[r²SCAN] Cs2PtC2 (P-3m1): density = 5.40 g/cm³, energy above competing phases = -45 meV/atom
[r²SCAN] Zn2MoO4(SO3) (P21), temperature: 300: lattice thermal conductivity in its best direction at 300 K by the Boltzmann equation in r2SCAN = 1.35 W/(m K), mean lattice thermal conductivity with one isotope of each element at 300 K by the Boltzmann equation in r2SCAN = 1.22 W/(m K), share of the heat-carrying phonons' scattering that is by four-phonon collisions at 300 K by the Boltzmann equation in r2SCAN = 18.5 %, free path beyond which half of the heat is carried at 300 K by the Boltzmann equation in r2SCAN = 9.5 nm, lattice thermal conductivity along a at 300 K by the Boltzmann equation in r2SCAN = 1.34 W/(m K), lattice thermal conductivity along b at 300 K by the Boltzmann equation in r2SCAN = 1.14 W/(m K)